First-principles data

tetragonal Fe2ZrSi2 (space group I4/mmm, no. 139), (100) slab, t_film = 5.7 Å by PBEsol (remark: doubtful) → surface energy γ 2.94 J/m²
η2-AlCu (space group C2/m, no. 12), (010) slab, t_film = 6.0 Å by LDA → surface energy γ 1.54 J/m²
CuZn (space group R-3m), (11-20) surface, 5.3 Å film by PBE (remark: doubtful: it includes the strain energy of another functional's geometry) → surface energy γ 1.14 J/m²
eta-AuSn4 (space group Ccce, no. 68), (001) slab, t_film = 9.8 Å by SevenNet-0 (machine-learned potential) → surface energy γ 0.23 J/m²